Simulation summary

We ran HSE06 hybrid DFT on V4Rh5 [I4/mmm] (remark: doubtful: it includes the strain energy of another functional's geometry) and found that its formation energy is -0.42 eV/atom.